cubic K2TaNbO6 (space group Fm-3m, No. 225), neutral V_{K}, 40-atom cell, chemical potentials of the pure elements; RPBE (remark: doubtful: it includes the strain energy of another functional's geometry); formation enthalpy: 3.44 eV
monoclinic BaGa4Se7 (space group Pc, No. 7), neutral V_{Se} (site 4 of 7), 24-atom cell, chemical potentials of the pure elements; PBEsol+D3 (remark: doubtful: it includes the strain energy of another functional's geometry); formation enthalpy: 2.90 eV
HfNb2CN2 (space group P-3m1), neutral Nb vacancy, 24-atom cell, from the pure elements; PBEsol; formation enthalpy: 2.62 eV
tetragonal Al3In (space group I4/mmm, No. 139), neutral V_{In}, In-rich environment, 36 atoms per supercell; PBEsol; formation enthalpy: 0.45 eV
ZnAl2Se4 (space group I-4), neutral Zn vacancy, 35-atom cell, from the pure elements; r2SCAN; formation enthalpy: 3.74 eV
Mg4SSe3 (space group R3m), neutral Mg vacancy (site 2 of 4), 32-atom cell, from the pure elements; LDA; formation enthalpy: 5.36 eV
monoclinic TaWS4 (space group Cm, No. 8), neutral Ta_{i}, 36-atom cell, chemical potentials of the pure elements; r2SCAN+rVV10 (remark: doubtful: it includes the strain energy of another functional's geometry); formation enthalpy: -1.76 eV
hexagonal In2ScAlO6 (space group P-6m2, No. 187), neutral V_{O} (next to 3 Al), 40-atom cell, chemical potentials of the pure elements; PW91 (remark: doubtful: it includes the strain energy of another functional's geometry); formation enthalpy: 6.10 eV
trigonal Cd6SSe5 (space group P3m1, No. 156), neutral S_{Se} (site 3 of 5), 36-atom cell, chemical potentials of the pure elements; PBE+D3 (remark: doubtful: it includes the strain energy of another functional's geometry); formation enthalpy: -0.34 eV
monoclinic Ge2Si (space group Cm, No. 8), neutral V_{Ge} (next to 1 Ge and 3 Si), Ge-rich environment, 30 atoms per supercell; r2SCAN (remark: doubtful: it includes the strain energy of another functional's geometry); formation enthalpy: 4.04 eV
low cristobalite (SiO2), neutral V_{O}, Si-rich environment, 24 atoms per supercell; PBEsol; formation enthalpy: 0.86 eV
monoclinic AlBN2 (space group Cm, No. 8), neutral V_{B}, 32-atom cell, chemical potentials of the pure elements; LDA (remark: doubtful: it includes the strain energy of another functional's geometry); formation enthalpy: 8.19 eV
cubic perovskite SrSnO3, neutral Li_{i}, 40-atom cell, chemical potentials of the pure elements; r2SCAN (remark: doubtful: it includes the strain energy of another functional's geometry); formation enthalpy: 0.67 eV
cubic Hf4C3N (space group Pm-3m, No. 221), neutral V_{Hf} (next to 4 C and 2 N), 32-atom cell, chemical potentials of the pure elements; SCAN (remark: doubtful: it includes the strain energy of another functional's geometry); formation enthalpy: 6.79 eV
NbS2, neutral V_{Nb} in a sheet, Nb-rich environment, 36 atoms per supercell; revPBE (remark: doubtful: it includes the strain energy of another functional's geometry); formation enthalpy: 5.87 eV
CrB-type NiB, neutral H_{i}, B-rich environment, 24 atoms per supercell; PBE (remark: doubtful: it includes the strain energy of another functional's geometry); formation enthalpy: 1.72 eV
tetragonal Hf3ZrN4 (space group P4/mmm, No. 123), neutral V_{N} (next to 2 Hf and 4 Zr), 32-atom cell, chemical potentials of the pure elements; PET-OMat-S (machine-learned potential); formation enthalpy: 3.16 eV
orthorhombic Li6FeNiN4 (space group I222, No. 23), neutral H_{i}, 24-atom cell, chemical potentials of the pure elements; LDA; formation enthalpy: 0.42 eV
rhombohedral B2AsSb (space group R3m, No. 160), neutral V_{Sb}, 28-atom cell, chemical potentials of the pure elements; revPBE (remark: doubtful: it includes the strain energy of another functional's geometry); formation enthalpy: 4.28 eV
C14 HfAl2 (space group P63/mmc), neutral B interstitial, 36-atom cell, Al-rich; r2SCAN; formation enthalpy: 2.40 eV
hexagonal WMoS2Se2 (space group P-6m2, No. 187), neutral V_{Mo}, 24-atom cell, chemical potentials of the pure elements; r2SCAN+D3(BJ) (remark: doubtful: it includes the strain energy of another functional's geometry); formation enthalpy: 7.01 eV
trigonal Mg3Sb2 (space group P-3m1, No. 164), neutral V_{Mg} (7-fold site), -1.5% biaxial (0001) strain, 45-atom supercell, Mg-rich conditions; PBEsol; formation enthalpy: 1.58 eV
trigonal HfTiSe4 (space group P-3m1, No. 164), neutral V_{Se} (next to 3 Ti), 24-atom cell, chemical potentials of the pure elements; SevenNet-l3i5 (machine-learned potential) (remark: doubtful: it includes the strain energy of another functional's geometry); formation enthalpy: 2.02 eV
ZrReSi (space group P31m), neutral Re vacancy, 27-atom cell, from the pure elements; PET-OMat-S (machine-learned potential); formation enthalpy: 1.95 eV
rhombohedral Ga2AlInO6 (space group R3, No. 146), neutral Al_{In}, 40-atom cell, chemical potentials of the pure elements; PBE (remark: doubtful: it includes the strain energy of another functional's geometry); formation enthalpy: -3.82 eV
TaNbO5 (space group Pm), neutral O vacancy (next to 2 Nb), 28-atom cell, from the pure elements; MACE-MPA-0+D3(BJ) (machine-learned potential) (remark: doubtful); formation enthalpy: 4.35 eV
GaAlP2 (space group R3m), neutral P vacancy (next to 3 Al and 1 Ga), 28-atom cell, from the pure elements; PBEsol; formation enthalpy: 3.95 eV
trigonal Ga3AlN4 (space group P3m1, No. 156), neutral V_{Al}, 32-atom cell, chemical potentials of the pure elements; SevenNet-l3i5+D3(BJ) (machine-learned potential); formation enthalpy: 9.22 eV
trigonal ZrPtSe3Te (space group P3m1, No. 156), neutral Zr_{i}, 24-atom cell, chemical potentials of the pure elements; r2SCAN+D3(BJ); formation enthalpy: -1.51 eV
rhombohedral Sr5Al9 (space group R-3m, No. 166), neutral V_{Al} (11-fold site), Sr-rich environment, 28 atoms per supercell; MACE-MPA-0 (machine-learned potential); formation enthalpy: 1.02 eV
gamma′-NbCo3, neutral Co_{Nb}, Co-rich environment, 32 atoms per supercell; PBE (remark: doubtful: it includes the strain energy of another functional's geometry); formation enthalpy: 0.71 eV
monoclinic Zr3Ti4N7 (space group C2/m, No. 12), neutral Zr_{Ti} (site 1 of 2), 42-atom cell, chemical potentials of the pure elements; SevenNet-0 (machine-learned potential); formation enthalpy: 0.24 eV